{"formula": "strontium rhodium arsenide (SrRhAs)", "sg": "#194", "case": "(11-20) surface, 8.3 Å thick film", "xc": "HSE06", "theoretical band gap Eg [eV]": 0.00}
{"formula": "Al2B5N7", "sg": "#8", "case": "neutral Al vacancy (V_Al), vs. pure elements, 70 atoms/cell", "xc": "HSE06", "remark": "doubtful: it includes the strain energy of another functional's geometry", "formation enthalpy [eV]": 8.67}
{"formula": "magnesium nitride (Mg3N2)", "sg": "#167", "case": "(11-20) surface, 5.4 Å thick film", "xc": "r2SCAN", "E_surf [J/m²]": 1.64}
{"formula": "La5Sn2Ge", "sg": "Pbam", "xc": "PET-OMat-S (machine-learned potential)", "volume [Å³ per atom]": 33.2}
{"formula": "intermetallic TaRuCu2", "sg": "#139", "case": "Ni at the Ru position (Ni_Ru), sublattice concentration 1/9", "xc": "HSE06", "density of states within about 0.4 eV of the Fermi energy [states/eV per atom]": 0.272}
{"formula": "In2Ga5PAs6", "sg": "#160", "case": "neutral In vacancy (V_In) (site 2 of 2), 42-atom simulation cell", "xc": "r2SCAN", "remark": "doubtful: the moment doesn't fit the electron count, so bands are partly filled on this k-mesh", "total spin magnetic moment of the cell [μB]": 0.775, "maximum atom-resolved spin moment [μB]": 0.225}
{"formula": "Hg8S6TeSe", "sg": "Cm", "xc": "Stillinger-Weber (force field)", "bulk modulus B0 [GPa]": 62}
{"formula": "titanium zinc nitride (Ti3Zn3N)", "sg": "#227", "case": "Hf at the Ti position (Hf_Ti), sublattice concentration 1/12", "xc": "MACE-MPA-0 (machine-learned potential)", "ΔE_sub [eV]": 0.15}
{"formula": "potassium scandium ruthenium oxide (K2ScRuO6)", "sg": "#225", "case": "Lu at the Sc position (Lu_Sc), sublattice concentration 1/4", "xc": "PET-OMAD-S (machine-learned potential)", "ΔE_sub [eV]": 2.37}
{"formula": "intermetallic MnNi2(001) slab", "sg": "#141", "case": "5.4 Å thick film", "xc": "HSEsol", "remark": "doubtful", "workfunction [eV]": 4.45}
{"formula": "MgCu2SiS2TeSe", "sg": "#8", "xc": "MACE-MPA-0 (machine-learned potential)", "bulk modulus B0 [GPa]": 57}
{"formula": "Sr2Pd6BSi", "sg": "R-3m", "xc": "HSE06", "density of states within about 0.4 eV of the Fermi energy [states/eV per atom]": 0.327}
{"formula": "ZnSiO3", "sg": "#72", "case": "Cu at the Si position (Cu_Si), sublattice concentration 1/8", "xc": "PBEsol", "total spin magnetic moment of the cell [μB]": 1, "maximum atom-resolved spin moment [μB]": 0.238}
{"formula": "intermetallic Ta4Al3", "sg": "#191", "case": "neutral N interstitial (N_i), 28-atom simulation cell, Al-rich chemical potentials", "xc": "PET-OMAD-S (machine-learned potential)", "formation enthalpy [eV]": -1.00}
{"formula": "Zn3S2Se", "sg": "#156", "xc": "HSE06@PBE", "theoretical direct band gap [eV]": 2.623}
{"formula": "intermetallic W2Pd3Pt3", "sg": "#21", "xc": "MACE-MPA-0 (machine-learned potential)", "bulk modulus B0 [GPa]": 262}